Simulation summary

We ran r2SCAN+rVV10 with HSE06 band edges on the 1:2 ordered perovskite Ba₃MgNb₂O₉(0001)/orthorhombic CdP₂(110) interface and found that its valence offset (film less substrate) is -1.92 eV and its conduction offset (film less substrate) is 0.218 eV.